DFT results

BN (P6₃/mmc), started as NiAs type; PET-OMat-S (machine-learned potential) (remark: doubtful: it includes the strain energy of another functional's geometry); total-energy difference E − E_P6̄m2: 1858 meV per atom
L11 NiCu; DFT-PBE (remark: doubtful: it includes the strain energy of another functional's geometry); total-energy difference E − E_P6̄m2: -25.26 meV per atom
2H-Si₀.₅Ge₀.₅; WC (remark: doubtful: it includes the strain energy of another functional's geometry); total-energy difference E − E_P6̄m2: -0.61 meV per atom
TiCu (R3̄m); PET-OMat-S (machine-learned potential); total-energy difference E − E_P6̄m2: 0.58 meV per atom
6H-SiC (P63mc), started as P63mc (form 2); rVV10; total-energy difference E − E_P6̄m2: -1903 meV per atom
CdZnS2 (P-6m2), started as Amm2; PET-OMat-S (machine-learned potential); total-energy difference E − E_P6̄m2: 0.00 meV per atom
ordered Sc₀.₅Al₀.₅N (I4̄2d); DFT-PBE (remark: doubtful: it includes the strain energy of another functional's geometry); total-energy difference E − E_P6̄m2: -37.39 meV per atom
HfS (P6₃mc); DFT-r2SCAN; total-energy difference E − E_P6̄m2: 545.4 meV per atom
TiV (Pm3̄m); WC (remark: doubtful: it includes the strain energy of another functional's geometry); total-energy difference E − E_P6̄m2: -87.16 meV per atom
rock-salt YTe (Fm-3m); DFT-PBEsol (remark: doubtful: it includes the strain energy of another functional's geometry); total-energy difference E − E_P6̄m2: -15.59 meV per atom
beta-InSe (P6₃/mmc); DFT-HSE06 (remark: doubtful: it includes the strain energy of another functional's geometry); total-energy difference E − E_P6̄m2: 1.23 meV per atom